When a vacancy–manganese defect pair (V_N–Mn_Ga) in α-GaN (charge +1, spin 2, about Cs symmetry, nucleus: Ga with 4 N at 1.94 to 1.96 Å, 3.13 Å from the atom with the most spin, mean of 2 alike) is calculated with r2SCAN on HSE06 geometries, the nuclear quadrupole coupling constant (NQCC) of gallium-69 is 6.86 MHz and the net spin within the atom's Voronoi cell is 0.011 electrons.
When Be on Ga's site in beta-Ga2O3 (C2/m) (charge 0, spin 1/2, on the Ga site with 4 O at a mean 1.84 Å, about Cs symmetry, nucleus: Ga with 4 O at 1.82 to 1.86 Å, 3.24 Å from the atom with the most spin) is calculated with DD-PBE0 on HSE06 geometries, the nuclear quadrupole coupling constant (NQCC) of gallium-69 is -16.1 MHz and the net spin within the atom's Voronoi cell is -0.001 electrons.